formula	symmetry	system	method	remark	result
PtNi3Si4	Pm, No. 6	-1.2% isotropic strain within the (010) plane	MACE-MPA-0 (machine-learned potential)	-	energy relative to the unstrained cell 1.774 meV/atom; mean in-plane stress, positive in tension -1.850 GPa
Sr2HfZrO6	Pmm2, No. 25	-	MACE-MPA-0 (machine-learned potential)	without LO-TO splitting	highest zone-center phonon frequency 780 cm⁻¹
SrAl2HfO6	P-3m1, No. 164	-	DFT-PBE	-	volume 12.3 Å³ per atom
ordered InP0.5As0.5	Pmn21, No. 31	-	GFN1-xTB (tight binding)	-	volume 27.3 Å³ per atom